Calculated properties

POI2 → POI + I (gas phase)
functional: r²SCAN-D4//ωB97X-D3(BJ)
remark: not checked against measurements
ΔE_diss(0 K): 0.90 eV

bare Co(0001) against SiOCH (modelled by methylated amorphous SiO2 with 2.8 Si-CH3 and 1.4 OH per nm²), initial uptake of bis(ethylcyclopentadienyl)ruthenium after the inhibitor butanal (100 Pa; a full layer wherever it stays), precursor at 10 Pa
functional: transition-state theory on r²SCAN+rVV10 (no better than guessing on published processes)
remark: this method missed its lab check on sticking probabilities; first steps on ideal surfaces, not a film's selectivity; one patch of a glass that a learned potential made; the slab may have a lower form; this approach missed its lab check on selectivity; uptake on Co(0001) is rough; uptake on SiOCH may be too high
log10 of the Co(0001)/SiOCH uptake rate ratio at 250 °C: -23.3
log10 of the Co(0001)/SiOCH uptake rate ratio at 350 °C: -20.4

sylvanite AgAuTe4, r2SCAN structure, axes b < a < c
functional: PBEsol
remark: without dispersion, so weakly bound layers or chains may lie too far apart; its Fermi surface is small, so slight doping could change this greatly; it has a gap, or nearly one, in some functional, so may be no metal
average Fermi velocity: 3.72 ×10⁵ m/s

gas-phase dissociation InCl2(OtBu)⁻ → InCl(OtBu) + Cl⁻
functional: ωB97M-V//ωB97X-D3(BJ)
remark: not checked against measurements
0 K dissociation energy: 2.25 eV

gas-phase dissociative electron attachment e⁻ + n-Si4H10 → Si2H5⁻ + Si2H5, parent molecule: tetrasilane
functional: CCSD(T)//ωB97X-D3(BJ)
remark: not checked against measurements
thermochemical onset at 0 K: 1.34 eV

clean (110) surface of RuAl, surface Ru atom (bonded to 6 Al and 4 Ru, and to N of the adsorbate; 0.3 Å above the adsorbate-free surface's top heavy atom; one of 2 alike) beside intact adsorbed Ta(NMe2)5, coverage 1.00 per nm²
functional: PBEsol ΔSCF on r²SCAN+rVV10 geometries
remark: its lab check passed, but had no case like this; its calibration, in a metal, may not carry over; at best metastable, as a reacted form is lower
EB(Ru 3d5/2) (EF = 0, calibrated to one experimental line): 279.02 eV

NH2/H-terminated Si(100)-(2×1) (one of each per dimer, all NH2 on the same side of the dimer row), reaction N-H* + ZrCl4 → N-ZrCl3* + HCl (first ligand exchange), 1.18 nm² cell
functional: transition-state theory on HSE06-D3(BJ)//r²SCAN+rVV10
remark: r2SCAN+rVV10 missed its lab check on barriers; a higher saddle may lie on the way; the products lie above the transition state
log10(k/s⁻¹) from the adsorbed state at 100 °C: -1.7
log10(k/s⁻¹) from the adsorbed state at 200 °C: 1.2
log10(k/s⁻¹) from the adsorbed state at 300 °C: 3.1
log10(k/s⁻¹) from the adsorbed state at 400 °C: 4.4

reaction MoCp(CO)2(NO)* → Mo(cyclo[CCHCHCHCH])(CO)2(NO)* + H* on Mo(110) precovered with 1.7 (Cp) per nm², 1.75 nm² cell
functional: harmonic transition-state theory on rev-vdW-DF2
remark: this method missed its lab check on clean surfaces' barriers; the barrier may be too high, as the path starts above the reactants' lowest state; may be too fast, as any rise to the separated fragments isn't counted
log10 of the reactive sticking coefficient at 300 °C, neglecting site blocking by the layer: 0.0

Zn(C2H5)2* fragmentation step giving Zn(C2H5)* + C2H5* on an Rh(111) slab
functional: harmonic transition-state theory on r²SCAN+rVV10//rev-vdW-DF2
remark: the same calculation in rev-vdW-DF2 missed its lab check on barriers; it probably has a faster way to split; no saddle, as the path falls straight to the products; the slab's lower magnetic state isn't used; a reactant or product has no intact minimum
log10 of the backward rate constant in site⁻¹ s⁻¹ at 300 °C and unit coverages: 4.8

NiAl (nickel monoaluminide) [Pm-3m, #221], step along [011] on the Al-terminated (100) surface, unreconstructed, one layer high, from the vicinal (6 -1 1) surface with terraces 12.2 Å wide, third lowest-energy edge termination in PBEsol at midway chemical potentials, whose least coordinated atom is Al with 4 neighbours, with 1 more Al atom per period than the crystal and its terraces would have, for the Al atom with 8 neighbours within 2.98 Å
functional: PBEsol
atomic shift from the bulk-truncated position perpendicular to the vicinal plane (positive toward the vacuum): -0.11 Å
average relative bond-length change Δd/d_bulk: -0.3 %

isolated neutral H–Cu atom pair, lowest electronic state found, relative to the separate atoms
functional: scalar-relativistic MP2
remark: not checked against measurements
interatomic potential energy U(r) at r = 1.2 Å: -2.170 eV

bare alpha-Al2O3 (0001), surface Al atom (bonded to H and 3 O; 0.7 Å above the adsorbate-free surface's top heavy atom) beside reacted SiH2I2 (split into SiH (on O), H (on Al) and 2 × I (on Al)), coverage 0.73 per nm²
functional: PBEsol ΔSCF on r²SCAN+rVV10 geometries
remark: its lab check passed, but had no case like this; other products may be lower
Al 2p3/2 relative binding energy (substrate line set to zero): -0.81 eV